r2SCAN molecular dynamics gives the recoil ejection of TiO2 from the surface of O-modified TiN(100) (5.6 O nm⁻² added to the bare surface) (collective outward surface-normal recoil of 16.89 eV on TiO<sub>2</sub> with its co-shared ligands, 2 Ti-N and 2 O-Ti substrate bonds, Ti 1.04 Å below the highest atom, 0.71 nm² cell, 0 K, one trajectory) a magnetic moment within the TiO2's atomic spheres (at 92.36 fs) of 0.55 μB and a magnetic moment within the TiO2's atomic spheres (at 117.52 fs) of 0.10 μB.